DFT results

- O-deficient site (V_O) with added N close to the a-HfO2/a-In3GaZn2O8 interface, at a depth of 0.0 Å in amorphous HfO2 from interface 2: r²SCAN (remark: one site in one model; shallow levels aren't counted; includes a wider rearrangement of the stack) stable charge state at the VBM of amorphous In3GaZn2O8 4 e, equilibrium charge state at E_F = E_C in a-In3GaZn2O8 -1 e